orthorhombic nickel sulfate in Cmcm, No. 63 by r2SCAN+U -> ρ_calc 4.00 g cm⁻³, formation energy ΔEcp relative to the most competing phases -102 meV per atom [observed: density 4.01 g/cm³ (orthorhombic (I), X-ray density, X-ray diffraction)]
triclinic Cu8Li3 in P-1, No. 2, (1-10)-oriented surface by r2SCAN -> adsorption energy of intact H2O (r²SCAN) -1.03 eV
Ca2AuN in Cmcm by r2SCAN -> ρ_calc 6.16 g cm⁻³, formation energy ΔEcp relative to the most competing phases -39 meV per atom, cohesive energy 4.02 eV per atom, DOS at EF 0.07 per eV per atom
monoclinic N5ThZr5 in C2/m, No. 12 by r2SCAN -> net magnetization 0.00 μ_B/atom
rhombohedral Br4Cs6S in R-3c, No. 167 by EOM-CCSD -> mean F-center absorption energy (EOM-CCSD) 1.86 eV, F-centre transition energy (lowest band component, EOM-CCSD) 1.55 eV, F-centre absorption band splitting by equation-of-motion CCSD 0.66 eV
Ta3W13 in Amm2, (001) surface by r2SCAN -> surface energy per unit area 3.40 J/m2
tetragonal Ba3FeO7Sb in I4mm, No. 107 by r2SCAN+U -> highest magnetic moment on any atom 3.84 μ_B, magnetic polarization J 0.00 T, energy of the lowest non-ferromagnetic order relative to the ferromagnetic state -170 meV per magnetic atom
Zn2SnO4 in P4122 by r2SCAN+rVV10 -> conduction-band density of states effective mass 0.24 m0, hole density-of-states effective mass 10.38 m0, minimum energy separation to the next conduction band for states near the CBM 2.94 eV, minimum directional electron effective mass 0.25 m0, largest principal value of the conduction-band effective mass tensor 0.25 m0, energy of the lowest opposite-spin conduction state above the conduction band minimum 0.00 eV [observed: Zn2SnO4 (Fd-3m): electron mass 0.23 m_e]